Simulation summary

cubic yttrium sesquioxide [Ia3̄], N substituting for O neighboring N substituting for O (N(O)–N(O)), charge +3, C1 symmetry | PBEsol at r2SCAN's lattice | length of the defect's N-N bond: 1.186 angstrom
hexagonal gallium mononitride, N self-interstitial neighboring Mn substituting for Ga (Nᵢ–Mn(Ga)), charge -1, Cs symmetry | r²SCAN | length of the defect's N-N bond: 1.425 angstrom | net μ_spin: 4 Bohr magnetons
rutile germanium(IV) oxide [P4₂/mnm], N substituting for O neighboring N substituting for O (N(O)–N(O)), charge +2, C1 symmetry | HSE06 at r2SCAN's lattice | length of the defect's N-N bond: 1.218 angstrom